When an O atom (bonded to 3 In; 2.73 Å from the defect) at interstitial H (charge -1; as H on metal; nearest metals In at 1.8 Å, In at 2.0 Å, In at 3.1 Å, In at 3.4 Å and In at 3.4 Å) in non-crystalline In₂O₃ is calculated with HSE06 on r²SCAN geometries (remark: such values missed their lab check; a learned potential made the glass; usually not the lowest form at this charge; includes a lasting rearrangement of the glass), the ¹⁷O C_Q is 6.37 MHz.
When aluminum replacing ruthenium at a Σ5 (310)[001] symmetrical tilt boundary in CsCl-structured RuAl (segregant areal density 1.18 nm^-2) is calculated with LAK + Landauer transport (remark: the same calculation in r2SCAN missed its lab check on pure metals' clean boundaries; may not be converged), the solute-induced increase in specific grain boundary resistance is -0.12 fΩ m², the AR is 2.45 fΩ m², the mean electron reflection probability is 76.1 % and the ballistic Landauer conductance per unit area is 0.3107 ×10¹⁵ S/m².
When the reaction H2O(g) → OH* + H* (dissociative adsorption; OH goes to the Si atom and H to the C atom) at an atom of a step's edge and a top atom bonded to it (bare Si and bare C) on bilayer-stepped 4H-SiC(0001̄), otherwise H-saturated (in-plane supercell area 2.62 nm²) is calculated with transition-state theory on RPBE//r²SCAN+rVV10 (remark: r2SCAN+rVV10 missed its lab check on barriers), the lg(r/s⁻¹) per free surface site, gas → TS, 1 Torr, 1100 °C is 3.0, the lg(r/s⁻¹) per free surface site, gas → TS, 1 Torr, 1350 °C is 2.9 and the lg(r/s⁻¹) per free surface site, gas → TS, 1 Torr, 1600 °C is 2.9.
When polar orthorhombic (Pca21) Hf0.25Zr0.75O2 with Y on 12.5% of the cation sites and compensating vacancies on 3.12% of the O sites (stress-free, one quasi-random Zr21Hf7Y4O62 cell, single domain, axis 1 the long one and 3 along the polarization as counted from fluorite) is calculated with r²SCAN+rVV10 (remark: not checked against measurements; a more distorted form of the stress-free polar phase is lower), the elastic constant C44 is 62 GPa, the elastic constant C55 is 63 GPa and the elastic constant C66 is 99 GPa.